We ran PBEsol ΔSCF on r²SCAN+rVV10 geometries on a C atom (bonded to H and 2 C, and to 2 Ru of the surface; one of 2 alike) of intact adsorbed RuCp2 on bare Ru(0001) (coverage 0.99 per nm²) (remark: not checked against measurements; partly dissociated, with a bond stretched by over 18%; at best metastable, as a reacted form is lower) and found that its work-function-corrected C 1s BE shift (adsorbate-free surface Φ added) relative to C bonded to H, 2 C and Ru in gas-phase Ru(C5H5)2 is -0.31 eV.

We ran rev-vdW-DF2 on the splitting of adsorbed SiHCl into adsorbed SiH and one chlorine adatom on the silicon-terminated (210) face of TiSi (axis lengths b < c < a) (remark: this method missed its lab check) and found that its E_a from the adsorbed reactant is 0.05 eV.

When 2H-WSe2 (P63/mmc) with As on 1.56% of the Se sites (5.0×10²⁰ cm⁻³) (bulk layered crystal, periodic array of neutral dopants, at the undoped r2SCAN+rVV10 lattice, no spin-orbit coupling) is calculated with r²SCAN on r²SCAN+rVV10 geometries (remark: the same calculation in HSE06 missed its lab check), the calculated Δ(E_C − E_V) of the pristine host with the same density p of jellium-compensated holes is 0.007 eV.

We ran HSE06 on r²SCAN geometries on a periodically ordered alloy containing 1 B_Al per 6 Al lattice sites in AlN [No. 186] (wurtzite structure, neutral Al5BN6 cell of symmetry P31m, in shear on (10-10) along [-12-10], other stresses relaxed) (remark: not checked against measurements; earlier instabilities weren't tested) and found that its estimated ideal shear strength (ISS) at the peak strain from r2SCAN is 21.1 GPa.

We ran r²SCAN+rVV10//rev-vdW-DF2 on the decomposition of adsorbed SiIN(C(CH3)(NCH(CH3)2))(CH(CH3)2) to adsorbed N,N'-diisopropylacetamidinate and adsorbed SiI on the silicon-terminated (111) surface of CoSi2 (iPr-amd: N,N'-diisopropylacetamidinate) (remark: not checked against measurements) and found that its energy change of the surface reaction, each species adsorbed on its own is -0.30 eV.

We ran HSE06 on Sc3RuC4 [No. 71] (r2SCAN structure, axes a < b < c) (remark: the lattice has imaginary phonons at 295 K in one or more functionals) and found that its ρ₀λ product along a (constant mean free path approximation) is 18.3 ×10⁻¹⁶ Ω m², its ρ₀λ product along b (constant mean free path approximation) is 18.3 ×10⁻¹⁶ Ω m², its product of bulk resistivity and electron mean free path for current along c, with constant mean free path is 110 ×10⁻¹⁶ Ω m² and its ρ_0λ from the directionally averaged conductivity in the constant-mean-free-path approximation is 25.3 ×10⁻¹⁶ Ω m².

When the reaction HfCl4 → HfCl3* + Cl* at a full inhibitor layer of (dimethylamino)trimethylsilane (bound by SiMe3(NMe2) + H* → SiC3H9* + C2H7N; 2.5 per nm²), less one molecule per cell, on amorphous HfO2 with 6.7 OH per nm² (1.19 nm² cell, gas at 10 Pa) is calculated with transition-state theory on r²SCAN+rVV10 (remark: not checked against measurements; an unconfirmed saddle; one patch of a glass that a learned potential made; with estimated vibrations), the Arrhenius activation energy E_a with the adsorbed state as initial state, T = 250 °C is 0.99 eV, the log10 of the frequency factor for reaction of the adsorbed molecule in s⁻¹ at 250 °C is 12.7, the log10 of the first-order rate constant for reaction of the adsorbed species, in s⁻¹, at 250 °C is 3.2 and the log10 of the one-way (forward) rate per site in s⁻¹ at 250 °C, with no reverse reaction is 3.1.

We ran HSE06-D3(BJ)//r²SCAN+rVV10 with a CCSD(T) cluster correction on the reaction N-SiH2I* + H → N-SiHI* + H2 (hydrogen abstraction by a radical; following N-H* + SiH2I2 → N-SiH2I* + HI; the grafted Si is bonded to one NH of the surface) on β-Si3N4(0001) with 6.0 NH2 and 6.0 NH per nm² (1.50 nm² cell) (remark: not checked against measurements; no saddle was found) and found that its overall barrier for reaction and desorption, taken as the largest uphill energy difference from any earlier to any later state is 0.07 eV.

We ran scalar-relativistic ωB97M-V on a neutral C atom interacting with a neutral Ar atom in vacuum (lowest electronic state found, relative to the separate atoms) (remark: not checked against measurements) and found that its pair potential V(r) at r = 0.35 Å is 767.0 eV, its pair potential V(r) at r = 0.4 Å is 550.8 eV, its pair potential V(r) at r = 0.45 Å is 409.8 eV, its pair potential V(r) at r = 0.5 Å is 315.1 eV, its pair potential V(r) at r = 0.6 Å is 199.0 eV and its pair potential V(r) at r = 0.7 Å is 123.7 eV.

We ran LAK on r²SCAN geometries on an In atom (neighbours O at 2.09, 2.17, 2.19, 2.32, 2.34 and 2.38 Å; nearest metal Ga at 2.99 Å; 5.09 Å from the defect) at an O vacancy holding one H (charge 0; as H on metal; the missing O was bonded to 2 In and 1 Zn; nearest metals Zn at 1.7 Å, In at 2.3 Å, In at 2.4 Å, Ga at 3.2 Å and Ga at 3.7 Å) in amorphous InGaZnO4 with a low mass density of 4.75 g cm⁻³ (remark: not checked against measurements; a learned potential made the glass; the isotropic part lacks core polarization; this form is never the stable one in HSE06) and found that its isotropic hyperfine interaction with the indium-115 nucleus is 128 MHz, its smallest-magnitude principal value of the ¹¹⁵In hyperfine tensor is 123 MHz, its second-strongest principal hyperfine coupling to the indium-115 nucleus is 123 MHz and its principal hyperfine parameter A_ii of ¹¹⁵In (largest in magnitude) is 137 MHz.

We ran transition-state theory on rev-vdW-DF2//r²SCAN+rVV10 on the reaction SiHCl3(g) → SiCl3* + H* (dissociative adsorption) at the two atoms of one dimer (bare Si and bare Si) on otherwise H-covered Si(001)-2×1 (2.36 nm² cell) (remark: r2SCAN+rVV10 missed its lab check on barriers) and found that its log10 of the rate constant in s⁻¹ from the adsorbed state at 800 °C is 10.3 and its log10 of the rate constant in s⁻¹ from the adsorbed state at 1000 °C is 10.5.

When Ni (single atom) / free-standing 1L h-BN with one V_B (at the transition state for passing through) is calculated with r²SCAN+rVV10, the out-of-plane distance from the centre plane of the sheet is 0.00 Å, the Bader charge of Ni is 1.09 e, the Hirshfeld moment on Ni is 0.76 μ_B, the total magnetisation is 1 μ_B, the closest Ni–N distance is 1.72 Å and the energy required to deform the sheet is 0.82 eV.

When the aqueous reaction with reactants HCl and SiF(NH2)2(NHSiH3) and products SiH3(NH2) and SiFCl(NH2)2 (undissociated molecules at 1 mol/L in pure water, no explicit solvent) is calculated with LC-ωPBE-D3(BJ)/SMD//B3LYP-D4 (remark: checked against only a few measurements), the Δ_rG(25 °C) is -30.8 kJ mol⁻¹.

When the reaction C6H6N* + H2O → aniline + OH* at a full inhibitor layer of aniline (bound by aniline + OH* → C6H6N* + H2O; 3.6 per nm²) on wurtzite CoO(0001) with 5.7 bridging OH per nm² (a model of cobalt's native oxide) (1.40 nm² cell, gas at 10 Pa) is calculated with transition-state theory on HSE06-D3(BJ)//r²SCAN+rVV10 (remark: r2SCAN+rVV10 missed its lab check on layers' densities and losses; includes a rearrangement of the surface), the Arrhenius activation energy E_a with the adsorbed state as initial state, T = 250 °C is 0.30 eV and the log10 of the first-order rate constant for reaction of the adsorbed species, in s⁻¹, at 250 °C is 10.1.

When Sb_Ta in B-Ta2O5 is calculated with r²SCAN with HSE06 band edges + a polaron self-interaction correction (remark: the host's gap is unsure), the E(0/+1) - E_VBM is 0.82 eV and the donor ionization energy (0/+1) is 3.92 eV.

We ran ωB97M-V//ωB97X-D3(BJ) on the gas-phase dissociation Pd(hfac)⁺ → Pd⁺ + hfac (hfac: hexafluoroacetylacetonato) (remark: not checked against measurements) and found that its E_diss at 0 K is 2.17 eV.

When a 3-atom Ir cluster on α-cristobalite SiO2(101) at 4.9 F nm⁻² (lowest flat-lying form) is calculated with r²SCAN+rVV10, the smallest Ir-Ir separation within the cluster is 2.20 Å, the d_min(F_surf) is 2.80 Å, the sum of the Bader charges of the cluster atoms is 0.09 e, the μ_spin(cluster), Hirshfeld is 1.0 μ_B and the E_adh (vs. isolated cluster at its as-adsorbed geometry, positive if bound) is 0.69 eV.

We ran r²SCAN molecular dynamics on the C PKA in SiC [No. 186] (4H polytype, on one of the polytype's inequivalent sites, bonded to 4 Si, 192-atom cell at 0 K, kicked along [0.59 -1 0.41 -0.04], 34° from pointing at a bonded neighbour, on a line that passes 0.4 Å from the C atom 3.0 Å ahead, one trajectory after a recoil of 29.7 eV) and found that its time at which the potential energy reaches its maximum is 42.4 fs, its distance of the primary knock-on atom (PKA) from its initial position when the potential energy is highest is 4.04 Å, its minimum C–C distance reached in the cell is 1.25 Å, its d_min(C–Si) reached in the cell is 1.31 Å and its minimum Si–Si distance reached in the cell is 2.12 Å.

We ran r²SCAN on an O atom (neighbours Ga at 1.84 Å (which has 3 O), Ga at 1.87 Å (4 O), Zn at 1.97 Å (4 O); 3.18 Å from the defect) at an O vacancy holding one H (charge 0; as H on metal; the missing O was bonded to 1 Ga and 2 Zn; nearest metals Zn at 1.8 Å, Zn at 2.1 Å, Zn at 2.7 Å, Zn at 2.8 Å and Ga at 2.8 Å) in amorphous gallium zinc oxide with an atomic Ga:Zn ratio of 1:5 (remark: a learned potential made the glass; the structure isn't a minimum in HSE06; this form is never the stable one in HSE06) and found that its s-projected atomic spin population (PAW sphere) is 0.007 electrons and its l = 1 projected spin population in the atom's PAW augmentation sphere is 0.082 electrons.

We ran r²SCAN on r²SCAN+rVV10 geometries on an F atom (bonded to Mo, and to 2 Ti of the surface) of intact adsorbed MoF6 on clean C54 TiSi2(001) surface (coverage 0.64 per nm²) (remark: the thin slab distorts; the surface is metastable, as it has a lower form; partly dissociated, with a bond stretched by over 18%; at best metastable, as a reacted form is lower; a bond of the surface opens) and found that its ground-state q_Bader(F) is -0.80 e, its q_Bader(F) with the core hole (hole charge included) is -0.12 e and its adsorbate Bader electron gain in the core-hole state (overstates charge transfer) is 0.47.

When a Si atom (bonded to 4 O at 1.57 to 1.62 Å; 5.8 Å into the amorphous SiO2 from the interface) in a stack of amorphous HfO2 on amorphous SiO2 is calculated with PBEsol ΔSCF on HSE06 geometries (remark: atoms' shifts narrowly missed their lab check; one small model of the interface; the frozen core made Si's shifts 12% too large in test molecules), the Si 2p CLS vs. mean BE inside a-SiO2 is -0.19 eV, the Si 2p binding-energy shift in the initial-state approximation, referenced to the mean line inside the amorphous SiO2 layer is -0.21 eV and the core-hole screening contribution to the Si 2p shift with respect to the average line in the interior of the amorphous SiO2 is 0.02 eV.

We ran r²SCAN-D4//ωB97X-D3(BJ) on the gas-phase bond fission of AsHF2 yielding AsF2 + H (remark: not checked against measurements) and found that its energy required to break the bond at T = 0 K is 2.77 eV.

We ran ωB97M-V//ωB97X-D3(BJ) on the gas-phase dissociative electron attachment e⁻ + HiPr-fmd → (CH3)2CHNCHNH⁻ + iPr (parent molecule: N,N'-diisopropylformamidine) (remark: not checked against measurements) and found that its thermochemical onset at 0 K is 1.53 eV.

We ran ωB97X-D3(BJ) on the gas-phase reaction MoOCl4 + Si(OH)(OSiH3)3 → Mo(OSi(OSiH3)3)(OH)Cl4 (second reactant: a molecular model of a lone silanol; surface modeled: silica) and found that its first reactant's Hirshfeld charge on molybdenum is 0.82 e, its length of the hydrogen–oxygen bond that reacts in the second reactant is 0.96 Å and its H–O Mayer bond order in the second reactant (reacting bond) is 0.93.

When a Mo atom (bonded to 6 F) of intact adsorbed MoF6 on clean Co(0001) (coverage 1.19 per nm²) is calculated with RPBE ΔSCF on r²SCAN+rVV10 geometries (remark: not checked against measurements; at best metastable, as a reacted form is lower; about the mean of a spin-split line; less sure for a transition metal in a compound), the shift in Mo 3d5/2 core ionisation energy (binding energy plus adsorbate-free surface work function) relative to molybdenum attached to 6 F in MoF6 gas is -8.14 eV.

When FE ZrO2(111) (Pca2_1) between (111)-oriented nickel plates with no voltage across them (6 cation planes thick, fcc Ni strained to fit the film, abrupt single-domain model, polarization counted from cubic fluorite) is calculated with PBEsol on r²SCAN+rVV10 geometries (remark: not checked against measurements), the through-thickness electric field in the film (positive along P, negative against it) is 0.3 MV/cm.

When an O atom (bonded to 2 In and 1 Ga; 2.60 Å from the defect) at an O vacancy (charge +2; the missing O was bonded to 4 In; nearest metals In at 2.0 Å, In at 2.2 Å, In at 2.5 Å, Ga at 3.2 Å and In at 3.5 Å) in amorphous indium gallium oxide with an atomic In:Ga ratio of 1:2 is calculated with r²SCAN (remark: not checked against measurements; a learned potential made the glass; includes a lasting rearrangement of the glass; without the cell's charged background, about 0.2 eV higher per unit of positive charge; with the core hole its sign may differ), the O 1s XPS binding energy shift (initial-state approximation) referenced to the mean of all O sites in the defect-free film is 0.33 eV and the initial-state oxygen 1s core-electron binding energy minus that of the same atom without the defect is 0.35 eV.

We ran r²SCAN-D4/SMD//B3LYP-D4 with 12 explicit outer waters on [Ni(C2H7NO)(H2O)4]²⁺(aq) ⇌ [Ni(C2H6NO)(H2O)4]⁺(aq) + H⁺(aq) (ligand, in any protonation state: ethanolamine) (remark: the same calculation in ωB97M-V/SMD missed its lab check; the method's mean absolute error on like measurements is 2.6 log units; a structure keeps a stray imaginary mode) and found that its acid dissociation exponent at 25 °C is 5.3.

When the gas-phase reaction PdCl2(PMe3)2 → PdCl2(PMe3) + PMe3 is calculated with a collision-limit estimate on ωB97M(2)//PBE0-D3(BJ) (remark: not checked against measurements), the log₁₀ of the upper-bound high-pressure-limit rate coefficient in s⁻¹ at 200 °C is -0.7, the log₁₀ of the upper-bound high-pressure-limit rate coefficient in s⁻¹ at 300 °C is 2.7 and the log₁₀ of the upper-bound high-pressure-limit rate coefficient in s⁻¹ at 400 °C is 5.2.

We ran r²SCAN+rVV10 on the reaction SiH2CH3* → SiH2* + CH3* (decomposition of an adsorbed fragment; the group's CH3 moves to a surface Si atom that is three or more bonds from its site, and its Si atom bonds to a surface Ge atom that is two bonds from its site) at the two atoms of one dimer (Si-SiH2CH3 and Si-H) on otherwise uncovered Si0.5Ge0.5(001)-2×1, commensurate with the silicon lattice at −2.0% strain (2.36 nm² cell) (remark: a state with two lone dangling bonds may have a lower, spin-polarized form; one random arrangement of the alloy) and found that its length of the newly formed C-Si bond in the product is 1.88 Å and its length of the newly formed Si-Ge bond in the product is 2.46 Å.

We ran CCSD(T)//PBE0-D3(BJ) on the gas-phase reaction GeCl3(Me-amd) → GeCl3 + Me-amd (Me-amd: N,N'-dimethylacetamidinato) (remark: not checked against measurements; the program warned about an electronic state) and found that its BDE at 298 K is 349.7 kJ mol⁻¹.

We ran ωB97M-V//ωB97X-D3(BJ) on the gas-phase dissociative ionization e⁻ + SiHFI2 → SiHI2 + F⁺ + 2 e⁻ (remark: not checked against measurements) and found that its thermochemical onset at 0 K is 23.77 eV.